Computed values

Q: What does r²SCAN-D4//ωB97X-D3(BJ) give for gaseous Co(NH2)2Cl2 (remark: a ground state's spin is unsure)?
A: The energy of the quartet relative to the sextet is -3.7 kJ/mol and the energy of the doublet relative to the sextet is -13.7 kJ/mol.